Calculated properties

PBEsol + Boltzmann transport with a constant mean free path gives LuRu2Si2 in I4/mmm, tetragonal (structure optimized with r2SCAN) (remark: not checked against measurements) a transverse Lorentz-force magnetoresistance Δρ/ρ (mean over three axes, B × MFP = 100 T nm) of 0.45 %, a transverse Lorentz-force magnetoresistance Δρ/ρ (mean over three axes, B × MFP = 1000 T nm) of 17 %, a longitudinal Lorentz-force magnetoresistance Δρ/ρ_0 (three-axis mean, B × mean free path = 100 T nm) of 0.18 % and a longitudinal Lorentz-force magnetoresistance Δρ/ρ_0 (three-axis mean, B × mean free path = 1000 T nm) of 8.4 %.
r2SCAN+rVV10 gives one NH3 molecule in amorphous SiO2 of ordinary density, built by bond switching (at one cell's bottleneck, in a ring of 7 Si and 7 O atoms, centred 1.94 Å from the nearest atom of the undisturbed glass, closest contact H to O 1.79 Å, at the transition state) (remark: the glass is a bond-switching model) a 7th highest harmonic frequency of the guest (host atoms fixed) of 870 1/cm, a 8th highest harmonic frequency of the guest (host atoms fixed) of 750 1/cm, a 9th highest harmonic frequency of the guest (host atoms fixed) of 490 1/cm, a 10th highest harmonic frequency of the guest (host atoms fixed) of 370 1/cm and a 11th highest harmonic frequency of the guest (host atoms fixed) of 230 1/cm.
r2SCAN+rVV10 predicts that the reaction H2(g) + F* → H* + HF(g) (exchange with a surface group; the two bonds swap partners) at a surface Si atom on F/Si(111) (1.15 nm² slab cell) has a ΔZPE‡ (transition state minus adsorbed state) of 0.04 eV, a ΔZPE of the transition state relative to the separated reactants of 0.08 eV, a ZPE(adsorbed state before reaction) − ZPE(separated reactants) of 0.04 eV and a zero-point vibrational energy (ZPVE) correction to the reaction energy between separated reactants and separated products of 0.12 eV.
DD-RSH-CAM predicts that La_Ga in ZnInGaO4 (IGZO) in R3m, rhombohedral (remark: less sure for a partly filled d or f shell; the host's gap may be too wide) has a (+1/0) defect level above the top of the valence band of 1.61 eV and a (+1/0) defect level below the bottom of the conduction band of 2.86 eV.
r2SCAN + spin-orbit coupling + Boltzmann transport with a constant mean free path gives YBi2Cu2O4Se2 in I4/mmm, tetragonal (structure optimized with r2SCAN) (remark: the same calculation in r2SCAN missed its lab check; so anisotropic that a polycrystal's value can lie far from the mean; numerically unsure, as it hardly conducts in one direction) a weak-field ordinary Hall coefficient at 295 K with the magnetic field along the a axis of -6.11 ×10⁻¹⁰ m³/C, a low-field ordinary Hall coefficient R_H at 295 K for B ∥ c of 9.94 ×10⁻¹⁰ m³/C and an orientationally averaged weak-field ordinary Hall coefficient at 295 K of -0.761 ×10⁻¹⁰ m³/C.
transition-state theory on HSE06-D3(BJ)//r2SCAN+rVV10 gives a full inhibitor layer of pyridine (bound by pyridine → pyridine*) on OH-terminated amorphous HfO2 (6.7 OH nm⁻²) (1.19 nm² periodic slab, molecular surface concentration 1.7 nm⁻²) (remark: r2SCAN+rVV10 missed its lab check on layers' densities and losses; one more molecule would fit; one patch of a glass that a learned potential made; this layer may not form) a log10 of the rate constant for non-dissociative desorption in s⁻¹ at 150 °C of 8.0, a log10 of the rate constant for non-dissociative desorption in s⁻¹ at 250 °C of 9.8, a log10 of the rate constant for non-dissociative desorption in s⁻¹ at 350 °C of 10.9 and a log10 of the rate constant for non-dissociative desorption in s⁻¹ at 450 °C of 11.7.
DFT (r2SCAN) gives a free-standing 1.02 nm diameter [110] nanowire of Cu (copper) in Fm-3m, cubic (18 atoms per unit cell, T = 300 K, transport along the wire axis, projected onto atomic spheres) a fraction of the ballistic conductance carried by undercoordinated atoms of 68.0 %.
DFT (r2SCAN) gives Ni_i in InP (indium(III) phosphide) (charge-neutral) a nickel–phosphorus distance for the 3 closest phosphorus neighbors of 2.34 Å, a Ni–P stretching force constant for the 3 nearest P neighbors of 1.5 eV/Å², a nickel–indium distance for the 3 closest indium neighbors of 2.65 Å and a Ni–In stretching force constant for the 3 nearest In neighbors of 2.2 eV/Å².
DFT (r2SCAN) predicts that Re segregated to the coincidence interface between Mo(110) and Si-terminated 3C-SiC(111) (0.84 nm² of interface per solute atom, surface cell ratio 6:5, relative rotation 19.5°, residual SiC strain 2.3% / 0.2%) (remark: not checked against measurements; an idealized interface, with no sites tried inside the SiC; includes a transfer of charge that parted faces wouldn't have) has a fracture-surface segregation energy of a solute from a substitutional site in bulk Mo to the SiC fracture surface, negative if bound of 1.83 eV.
hybrid DFT (HSE06) gives indium-doped wurtzite ZnO (12.5% of the cation sites) with 6.25% compensating cation vacancies (cell and ions relaxed to zero stress, single Zn39In6O48 SQS cell) (remark: not checked against measurements) a κ_⊥ (static, perpendicular to c, fixed strain) of 8.40 and an ε_33^S (static) of 10.48.
hybrid DFT (HSE06) predicts that interstitial oxygen in amorphous gallium zinc oxide (Ga:Zn = 2:1) (peroxide site, distances for charge 0: r(Ga–O_a) = 1.85, 1.97 Å, r(Zn–O_b) = 2.03 Å, r(Ga–O_b) = 2.13 Å) (remark: a learned potential made the glass; not checked against measurements, and a related check on crystals missed; a single hole may be bound too weakly; one site in one model) has a (0/-1) defect level below the bottom of the conduction band of 0.56 eV, a (-1/-2) defect level below the bottom of the conduction band of 2.38 eV, a (0/-1) defect level above the top of the valence band of 2.27 eV and a (-1/-2) defect level above the top of the valence band of 0.45 eV.
HSE06 ΔSCF gives a Hf atom (bonded to 7 O at 2.04 to 2.25 Å; 6.2 Å into the monoclinic HfO2 from the interface) in a stack of interface model of monoclinic HfO2(001) on a-SiO2 (remark: atoms' shifts narrowly missed their lab check; one small model of the interface; the frozen core made Hf's shifts 21% too large in test molecules) a Hf 4f core-level shift relative to the mean binding energy inside the monoclinic HfO2 of 0.06 eV.